| crystal | symmetry | system | method | remark | result | measured |
|---|---|---|---|---|---|---|
| Li₃MgCd₄ | P4̄m2, #115 | - | PET-OMAD-S (machine-learned potential) | - | elastic constant C44 44.94 GPa; Poisson's ratio (Hill average) 0.299; longitudinal speed of sound in a polycrystal 3.620 km/s; transverse speed of sound in a polycrystal 1.938 km/s; elastic Debye temperature 244.1 K | - |
| MgSc₂Te₄ | R3̄m, #166 | - | PET-MAD-S 1.6+D3(BJ) (machine-learned potential) | - | elastic constant C44 13.80 GPa; Poisson's ratio (Hill average) 0.243; longitudinal speed of sound in a polycrystal 3.373 km/s; transverse speed of sound in a polycrystal 1.965 km/s; elastic Debye temperature 211.8 K | - |
| V₄C₂InSn | P6̄m2, #187 | - | HSE06 | - | elastic constant C44 118.6 GPa | - |
| Y₂ZrN₃ | P3̄m1, #164 | - | MACE-MPA-0 (machine-learned potential) | - | elastic constant C44 130.7 GPa; Poisson's ratio (Hill average) 0.214; longitudinal speed of sound in a polycrystal 7.620 km/s; transverse speed of sound in a polycrystal 4.594 km/s; elastic Debye temperature 629.9 K | - |
| NiAgCu₅ | R3m, #160 | - | SevenNet-l3i5 (machine-learned potential) | - | elastic constant C44 30.93 GPa; Poisson's ratio (Hill average) 0.377; longitudinal speed of sound in a polycrystal 4.511 km/s; transverse speed of sound in a polycrystal 2.007 km/s; elastic Debye temperature 288.9 K | - |
| SrNiGa₆ | P4/mmm, #123 | - | MACE-MPA-0 (machine-learned potential) | - | elastic constant C44 32.03 GPa; Poisson's ratio (Hill average) 0.272; longitudinal speed of sound in a polycrystal 4.133 km/s; transverse speed of sound in a polycrystal 2.315 km/s; elastic Debye temperature 286.3 K | - |
| L12 Ni₃Ge | - | - | r2SCAN | - | elastic constant C44 117.7 GPa; Poisson's ratio (Hill average) 0.305; longitudinal speed of sound in a polycrystal 6.057 km/s; transverse speed of sound in a polycrystal 3.208 km/s; elastic Debye temperature 479.3 K | C44 = 103 GPa (L12) |
| TaCrIr₆ | P4/mmm, #123 | - | PBEsol | - | elastic constant C44 276.3 GPa; Poisson's ratio (Hill average) 0.234; longitudinal speed of sound in a polycrystal 5.642 km/s; transverse speed of sound in a polycrystal 3.325 km/s; elastic Debye temperature 454.1 K | - |
| RaBi2O6 | P-31m | - | PET-MAD-S 1.6 (machine-learned potential) | - | elastic constant C44 38.79 GPa; Poisson's ratio (Hill average) 0.268; longitudinal speed of sound in a polycrystal 3.950 km/s; transverse speed of sound in a polycrystal 2.225 km/s; elastic Debye temperature 282.4 K | - |
| Zr₂CoPtCu₂Al₂ | P4̄m2, #115 | - | MACE-MPA-0 (machine-learned potential) | doubtful: the cell is unstable against strain in DFT | elastic constant C44 29.62 GPa; Poisson's ratio (Hill average) 0.415; longitudinal speed of sound in a polycrystal 4.774 km/s; transverse speed of sound in a polycrystal 1.816 km/s; elastic Debye temperature 246.8 K | - |
| AuHg2AlSe4 | I-42m | - | PET-OMat-S (machine-learned potential) | - | elastic constant C44 22.94 GPa; Poisson's ratio (Hill average) 0.348; longitudinal speed of sound in a polycrystal 3.172 km/s; transverse speed of sound in a polycrystal 1.533 km/s; elastic Debye temperature 169.3 K | - |
| CrCo₁₂Sn₃ | P4/mmm, #123 | - | SevenNet-l3i5 (machine-learned potential) | - | elastic constant C44 78.29 GPa; Poisson's ratio (Hill average) 0.342; longitudinal speed of sound in a polycrystal 4.989 km/s; transverse speed of sound in a polycrystal 2.448 km/s; elastic Debye temperature 351.5 K | - |
| Mo₂Co₃Si | P6₃/mmc, #194 | - | r2SCAN | - | elastic constant C44 137.6 GPa; Poisson's ratio (Hill average) 0.263; longitudinal speed of sound in a polycrystal 7.366 km/s; transverse speed of sound in a polycrystal 4.177 km/s; elastic Debye temperature 607.1 K | - |
| Ti₄InSiC₂ | P6̄m2, #187 | - | PET-OMAD-S (machine-learned potential) | - | elastic constant C44 103.6 GPa; Poisson's ratio (Hill average) 0.218; longitudinal speed of sound in a polycrystal 7.101 km/s; transverse speed of sound in a polycrystal 4.264 km/s; elastic Debye temperature 588.0 K | - |
| La₃RhAl₃Sn₂ | P6̄2m, #189 | - | PET-MAD-S 1.6 (machine-learned potential) | - | elastic constant C44 53.99 GPa; Poisson's ratio (Hill average) 0.253; longitudinal speed of sound in a polycrystal 4.240 km/s; transverse speed of sound in a polycrystal 2.437 km/s; elastic Debye temperature 276.3 K | - |
| Fe₇Co₉ | I4/mmm, #139 | - | EAM (force field) | - | elastic constant C44 94.49 GPa; Poisson's ratio (Hill average) 0.369 | - |
| TiCuFeAl | F4̄3m, #216 | - | PBEsol | - | elastic constant C44 102.9 GPa; Poisson's ratio (Hill average) 0.327; longitudinal speed of sound in a polycrystal 6.436 km/s; transverse speed of sound in a polycrystal 3.264 km/s; elastic Debye temperature 468.7 K | - |
| ZrPt₂Ga | P4₂/mmc, #131 | - | SevenNet-0 (machine-learned potential) | - | elastic constant C44 27.54 GPa; Poisson's ratio (Hill average) 0.424; longitudinal speed of sound in a polycrystal 4.046 km/s; transverse speed of sound in a polycrystal 1.466 km/s; elastic Debye temperature 192.6 K | - |
| Zr₂Ta₅ | I4/mmm, #139 | - | MACE-MPA-0 (machine-learned potential) | - | elastic constant C44 42.77 GPa; Poisson's ratio (Hill average) 0.392; longitudinal speed of sound in a polycrystal 3.684 km/s; transverse speed of sound in a polycrystal 1.552 km/s; elastic Debye temperature 193.9 K | - |
| ordered Hg₀.₇₅Zn₀.₂₅Se₀.₅Te₀.₅ | R3m, #160 | - | PET-OMat-S (machine-learned potential) | - | elastic constant C44 12.91 GPa; Poisson's ratio (Hill average) 0.332; longitudinal speed of sound in a polycrystal 2.884 km/s; transverse speed of sound in a polycrystal 1.447 km/s; elastic Debye temperature 152.2 K | - |
| MgCdZn2Se4 | I-42m | - | MACE-MPA-0 (machine-learned potential) | - | elastic constant C44 27.50 GPa; Poisson's ratio (Hill average) 0.325; longitudinal speed of sound in a polycrystal 3.985 km/s; transverse speed of sound in a polycrystal 2.030 km/s; elastic Debye temperature 228.4 K | - |
| TiMnFe₂ | P4/mmm, #123 | - | MACE-MPA-0 (machine-learned potential) | - | elastic constant C44 96.07 GPa; Poisson's ratio (Hill average) 0.299; longitudinal speed of sound in a polycrystal 6.000 km/s; transverse speed of sound in a polycrystal 3.215 km/s; elastic Debye temperature 461.0 K | - |
| Zr₄RhFe | I422, #97 | - | PET-OMat-S (machine-learned potential) | - | elastic constant C44 17.98 GPa; Poisson's ratio (Hill average) 0.431; longitudinal speed of sound in a polycrystal 4.285 km/s; transverse speed of sound in a polycrystal 1.492 km/s; elastic Debye temperature 187.8 K | - |
| MgBeCd2Te4 | P3m1 | on the lattice of MgBeZn2Te4 | PET-MAD-S 1.6 (machine-learned potential) | - | elastic constant C44 8.06 GPa; Poisson's ratio (Hill average) 0.412; longitudinal speed of sound in a polycrystal 3.756 km/s; transverse speed of sound in a polycrystal 1.452 km/s; elastic Debye temperature 160.8 K | - |
| ordered Mg₀.₂Cd₀.₈Se | I4̄, #82 | - | PET-OMAD-S (machine-learned potential) | - | elastic constant C44 20.55 GPa; Poisson's ratio (Hill average) 0.370; longitudinal speed of sound in a polycrystal 3.613 km/s; transverse speed of sound in a polycrystal 1.639 km/s; elastic Debye temperature 181.7 K | - |
| MgNiPtIn | P4/mmm, #123 | - | SevenNet-0 (machine-learned potential) | - | elastic constant C44 45.26 GPa; Poisson's ratio (Hill average) 0.392; longitudinal speed of sound in a polycrystal 4.005 km/s; transverse speed of sound in a polycrystal 1.686 km/s; elastic Debye temperature 226.4 K | - |
| LiOH | R3m, #160 | - | SevenNet-l3i5 (machine-learned potential) | - | elastic constant C44 19.77 GPa; Poisson's ratio (Hill average) 0.260; longitudinal speed of sound in a polycrystal 7.047 km/s; transverse speed of sound in a polycrystal 4.015 km/s; elastic Debye temperature 659.0 K | - |
| GdTlSe2 | R-3m | - | PBEsol | - | elastic constant C44 30.02 GPa; largest spin moment on one atom 6.770 μB; Poisson's ratio (Hill average) 0.263; longitudinal speed of sound in a polycrystal 3.163 km/s; transverse speed of sound in a polycrystal 1.794 km/s; elastic Debye temperature 194.9 K | - |
| ordered Cd₀.₅Zn₀.₅S₀.₇₅Se₀.₂₅ | R3m, #160 | - | PET-MAD-S 1.6+D3(BJ) (machine-learned potential) | - | elastic constant C44 17.37 GPa; Poisson's ratio (Hill average) 0.352; longitudinal speed of sound in a polycrystal 4.378 km/s; transverse speed of sound in a polycrystal 2.090 km/s; elastic Debye temperature 246.7 K | - |
| NiRh₂Ge₃ | P3̄m1, #164 | - | PET-OMat-S (machine-learned potential) | - | elastic constant C44 1.73 GPa; Poisson's ratio (Hill average) 0.478 | - |
| SiGe₈C | R3m, #160 | - | MACE-MPA-0 (machine-learned potential) | - | elastic constant C44 30.86 GPa; Poisson's ratio (Hill average) 0.282; Vickers hardness (empirical estimate) 5.287 GPa; longitudinal speed of sound in a polycrystal 4.816 km/s; transverse speed of sound in a polycrystal 2.655 km/s; elastic Debye temperature 320.5 K | - |
| Rh2Pt3 | R-3m | - | PET-OMat-S (machine-learned potential) | - | elastic constant C44 56.17 GPa; Poisson's ratio (Hill average) 0.355; longitudinal speed of sound in a polycrystal 4.420 km/s; transverse speed of sound in a polycrystal 2.098 km/s; elastic Debye temperature 284.9 K | - |